First-principles data

AlB2P2As (I-4m2)
functional: PBEsol
remark: without LO-TO splitting
ω_max(Γ): 694 cm⁻¹

Y3PdIn2 (P-3m1)
functional: HSE12s
remark: without LO-TO splitting
ω_max(Γ): 177 cm⁻¹